We ran the study of adsorption in BEEF-vdW (on RPBE's structures) on the (0001) surface plane of nickel copper antimonide (NiCuSb2) (space group #164) (slab: large) and found that its BEEF-vdW ensemble uncertainty in the Cl adsorption energy is 0.09 eV, its BEEF-vdW uncertainty in the adsorption energy of OH is 0.09 eV and its BEEF-vdW ensemble uncertainty in the adsorption energy difference between Cl and OH is 0.10 eV.